Computed values

Calculations on chromium diselenide (Pa-3) with r²SCAN+rVV10 yield a magnetic moment of 0.71 μB per atom. With HSE06, we obtain for ZnIn2 (I4/mcm) a volume of 22.6 Å³ per atom. Calculations on Ga3AlP2As2 (R3m) with r2SCAN yield a lowest optical phonon at the zone centre (negative if imaginary) of 58.35 cm⁻¹, a mean lattice thermal conductivity at 300 K of 36.82 W/(m K), a lattice thermal conductivity across the c axis at 300 K of 42.40 W/(m K) and a mean lattice thermal conductivity at 300 K with a single isotope of each element of 37.84 W/(m K). Calculations on Sc3HfZr2Ni6 intermetallic (C2/m) (under biaxial strain of +2% in the (001) plane, other dimensions fixed) with r2SCAN yield a density of states within about 0.4 eV of the Fermi level of 0.796 states/eV per atom, an energy relative to the unstrained cell of 10.57 meV/atom and a mean in-plane stress, positive in tension of 5.052 GPa. Calculations on TiCo2Al2 (I4/mmm) (at 4 GPa) with r2SCAN (remark: doubtful) yield a volume of 13.0 Å³ per atom. With WC, we obtain for ordered Si1.75Ge1.25P4 (P1) (remark: doubtful: it includes the strain energy of another functional's geometry) an energy of mixing from Si3P4 and Ge3P4 in the P31c structure of 1.819 meV/atom. With r²SCAN+SOC, we obtain for Mg2ZrIn intermetallic (C2/m) a calculated band gap of 0.00 eV. With PBEsol, we obtain for ZnScZr2 intermetallic (P4mm) a volume of 20.2 Å³ per atom. Calculations on the calcium silver gold phosphide Ca4Ag3AuP4 (Imm2) with r2SCAN yield a formation energy of -0.89 eV per atom. With AM05, we obtain for the calcium silver copper silicide CaAgCuSi2 (I-4m2) a bulk modulus of 96 GPa. Calculations on the sodium potassium zinc sulfide NaKZnS2 (P3m1) with BEEF-vdW yield a formation energy of -0.73 eV per atom. Calculations on CsLiPdH2 (I4mm) with r2SCAN (remark: without LO-TO splitting) yield a highest zone-center phonon of 1844 cm⁻¹.